Computed values

When CsRb2ThI8 (P2/m) is calculated with r2SCAN+rVV10, the dNN(Th–I) is 3.05 angstrom, the nearest-neighbour I–I distance is 3.29 angstrom, the dNN(Rb–I) is 3.56 angstrom and the dNN(Cs–I) is 4.05 angstrom.
When BSe2 (P21/c) is calculated with r2SCAN+rVV10, the b-axis electron effective mass is 0.95 mₑ, the electron effective mass along [100] is 4.5 mₑ and the conduction-band effective mass normal to the (001) plane is 39 mₑ.